Computed values

DFT (r2SCAN) predicts that NaLi₃MnN₃ in R3̄, #148 has a Fermi-level DOS projected onto Mn 3d orbitals (per eV per Mn atom) of 1.10 and a Fermi-level DOS projected onto N 2p orbitals (per eV per N atom) of 0.42. DFT (r2SCAN) predicts that Hf₃Ni₂CuZn₃ in P6̄2m, #189 has a Fermi-level DOS projected onto Hf 5d orbitals (per eV per Hf atom) of 0.96, a Fermi-level DOS projected onto Ni 3d orbitals (per eV per Ni atom) of 0.36, a Fermi-level DOS projected onto Cu 3d orbitals (per eV per Cu atom) of 0.10 and a Fermi-level DOS projected onto Zn 3d orbitals (per eV per Zn atom) of 0.014. DFT (r2SCAN) gives Y6SnS4 in Cmcm a Fermi-level DOS projected onto Y 4d orbitals (per eV per Y atom) of 0.62, a Fermi-level DOS projected onto Sn 5s orbitals (per eV per Sn atom) of 0.007, a Fermi-level DOS projected onto Sn 5p orbitals (per eV per Sn atom) of 0.16 and a Fermi-level DOS projected onto S 3p orbitals (per eV per S atom) of 0.055. DFT (r2SCAN) gives YSc₃Pd₈Sn₄ in R3̄m, #166 a Fermi-level DOS projected onto Y 4d orbitals (per eV per Y atom) of 0.50, a Fermi-level DOS projected onto Sc 3d orbitals (per eV per Sc atom) of 0.59, a Fermi-level DOS projected onto Pd 4d orbitals (per eV per Pd atom) of 0.24, a Fermi-level DOS projected onto Sn 5s orbitals (per eV per Sn atom) of 0.035 and a Fermi-level DOS projected onto Sn 5p orbitals (per eV per Sn atom) of 0.46. DFT (r2SCAN) gives Ag3Au12Zn in P4/mmm a Fermi-level DOS projected onto Ag 4d orbitals (per eV per Ag atom) of 0.034, a Fermi-level DOS projected onto Au 5d orbitals (per eV per Au atom) of 0.092 and a Fermi-level DOS projected onto Zn 3d orbitals (per eV per Zn atom) of 0.003. DFT (r2SCAN) gives Yb₂ScSbO₆ in P2₁/c, #14 a Fermi-level DOS projected onto Yb 5d orbitals (per eV per Yb atom) of 0.006, a Fermi-level DOS projected onto Yb 4f orbitals (per eV per Yb atom) of 2.11, a Fermi-level DOS projected onto Sc 3d orbitals (per eV per Sc atom) of 0.033, a Fermi-level DOS projected onto Sb 5s orbitals (per eV per Sb atom) of 0.028, a Fermi-level DOS projected onto Sb 5p orbitals (per eV per Sb atom) of 0.002 and a Fermi-level DOS projected onto O 2p orbitals (per eV per O atom) of 0.010. DFT (r2SCAN) predicts that Ba₂Pd₈As in Amm2, #38 has a Fermi-level DOS projected onto Ba 5d orbitals (per eV per Ba atom) of 0.16, a Fermi-level DOS projected onto Pd 4d orbitals (per eV per Pd atom) of 0.44, a Fermi-level DOS projected onto As 4s orbitals (per eV per As atom) of 0.022 and a Fermi-level DOS projected onto As 4p orbitals (per eV per As atom) of 0.40. DFT (r2SCAN) gives Sc₈C₂O in C2/m, #12 a Fermi-level DOS projected onto Sc 3d orbitals (per eV per Sc atom) of 0.50, a Fermi-level DOS projected onto C 2p orbitals (per eV per C atom) of 0.071 and a Fermi-level DOS projected onto O 2p orbitals (per eV per O atom) of 0.018. DFT (r2SCAN) gives V₂CrIr₅ in Pbam, #55 a Fermi-level DOS projected onto V 3d orbitals (per eV per V atom) of 0.66, a Fermi-level DOS projected onto Cr 3d orbitals (per eV per Cr atom) of 0.41 and a Fermi-level DOS projected onto Ir 5d orbitals (per eV per Ir atom) of 0.30. DFT (r2SCAN) predicts that CrCo3 in Pmmn has a Fermi-level DOS projected onto Cr 3d orbitals (per eV per Cr atom) of 0.69 and a Fermi-level DOS projected onto Co 3d orbitals (per eV per Co atom) of 0.60. DFT (r2SCAN) predicts that FeRuIr2 in P4/mmm has a Fermi-level DOS projected onto Fe 3d orbitals (per eV per Fe atom) of 0.57, a Fermi-level DOS projected onto Ru 4d orbitals (per eV per Ru atom) of 0.93 and a Fermi-level DOS projected onto Ir 5d orbitals (per eV per Ir atom) of 0.53. DFT (r2SCAN) predicts that ScVGe in P4/nmm, #129 has a Fermi-level DOS projected onto Sc 3d orbitals (per eV per Sc atom) of 0.55, a Fermi-level DOS projected onto V 3d orbitals (per eV per V atom) of 0.73, a Fermi-level DOS projected onto Ge 4s orbitals (per eV per Ge atom) of 0.004 and a Fermi-level DOS projected onto Ge 4p orbitals (per eV per Ge atom) of 0.069. DFT (r2SCAN) gives CaNiPt₃B in Cmmm, #65 a Fermi-level DOS projected onto Ca 3d orbitals (per eV per Ca atom) of 0.14, a Fermi-level DOS projected onto Ni 3d orbitals (per eV per Ni atom) of 1.14, a Fermi-level DOS projected onto Pt 5d orbitals (per eV per Pt atom) of 0.29 and a Fermi-level DOS projected onto B 2p orbitals (per eV per B atom) of 0.23. DFT (r2SCAN) gives TaZnAl in Amm2, #38 a Fermi-level DOS projected onto Ta 5d orbitals (per eV per Ta atom) of 0.40, a Fermi-level DOS projected onto Zn 3d orbitals (per eV per Zn atom) of 0.009 and a Fermi-level DOS projected onto Al 3p orbitals (per eV per Al atom) of 0.075. DFT (r2SCAN) predicts that V₅CoRu₆ in Cmmm, #65 has a Fermi-level DOS projected onto V 3d orbitals (per eV per V atom) of 0.98, a Fermi-level DOS projected onto Co 3d orbitals (per eV per Co atom) of 0.89 and a Fermi-level DOS projected onto Ru 4d orbitals (per eV per Ru atom) of 0.43. DFT (r2SCAN) predicts that La₃Mg₃PdAu₂ in P6̄2m, #189 has a Fermi-level DOS projected onto La 5d orbitals (per eV per La atom) of 1.31, a Fermi-level DOS projected onto La 4f orbitals (per eV per La atom) of 0.17, a Fermi-level DOS projected onto Pd 4d orbitals (per eV per Pd atom) of 0.13 and a Fermi-level DOS projected onto Au 5d orbitals (per eV per Au atom) of 0.058. DFT (r2SCAN) gives Ca₃Rh in P6₃/m, #176 a Fermi-level DOS projected onto Ca 3d orbitals (per eV per Ca atom) of 0.30 and a Fermi-level DOS projected onto Rh 4d orbitals (per eV per Rh atom) of 0.17. DFT (r2SCAN) predicts that Sc2Pt2In3Ga in Cm has a Fermi-level DOS projected onto Sc 3d orbitals (per eV per Sc atom) of 0.73, a Fermi-level DOS projected onto Pt 5d orbitals (per eV per Pt atom) of 0.15, a Fermi-level DOS projected onto In 5s orbitals (per eV per In atom) of 0.022, a Fermi-level DOS projected onto In 5p orbitals (per eV per In atom) of 0.25, a Fermi-level DOS projected onto Ga 4s orbitals (per eV per Ga atom) of 0.027 and a Fermi-level DOS projected onto Ga 4p orbitals (per eV per Ga atom) of 0.22. DFT (r2SCAN) gives Y₆Zn₂₃C in Fm3̄m, #225 a Fermi-level DOS projected onto Y 4d orbitals (per eV per Y atom) of 0.74, a Fermi-level DOS projected onto Zn 3d orbitals (per eV per Zn atom) of 0.009 and a Fermi-level DOS projected onto C 2p orbitals (per eV per C atom) of 0.10. DFT (r2SCAN) gives CaHf₅N₆ in C2/m, #12 a Fermi-level DOS projected onto Ca 3d orbitals (per eV per Ca atom) of 0.11, a Fermi-level DOS projected onto Hf 5d orbitals (per eV per Hf atom) of 0.42 and a Fermi-level DOS projected onto N 2p orbitals (per eV per N atom) of 0.087. DFT (r2SCAN) predicts that Sc₂GaSb in Cmcm, #63 has a Fermi-level DOS projected onto Sc 3d orbitals (per eV per Sc atom) of 0.60, a Fermi-level DOS projected onto Ga 4s orbitals (per eV per Ga atom) of 0.006, a Fermi-level DOS projected onto Ga 4p orbitals (per eV per Ga atom) of 0.18, a Fermi-level DOS projected onto Sb 5s orbitals (per eV per Sb atom) of 0.001 and a Fermi-level DOS projected onto Sb 5p orbitals (per eV per Sb atom) of 0.083. DFT (r2SCAN) gives NiCu₁₄Sn in Amm2, #38 a Fermi-level DOS projected onto Ni 3d orbitals (per eV per Ni atom) of 0.61, a Fermi-level DOS projected onto Cu 3d orbitals (per eV per Cu atom) of 0.099, a Fermi-level DOS projected onto Sn 5s orbitals (per eV per Sn atom) of 0.049 and a Fermi-level DOS projected onto Sn 5p orbitals (per eV per Sn atom) of 0.44. DFT (r2SCAN) gives Ca5LaMg4 in P4/mmm a Fermi-level DOS projected onto Ca 3d orbitals (per eV per Ca atom) of 0.73, a Fermi-level DOS projected onto La 5d orbitals (per eV per La atom) of 1.36 and a Fermi-level DOS projected onto La 4f orbitals (per eV per La atom) of 0.11. DFT (r2SCAN) predicts that W₃FeB₃ in Cmcm, #63 has a Fermi-level DOS projected onto W 5d orbitals (per eV per W atom) of 0.48, a Fermi-level DOS projected onto Fe 3d orbitals (per eV per Fe atom) of 0.81 and a Fermi-level DOS projected onto B 2p orbitals (per eV per B atom) of 0.072.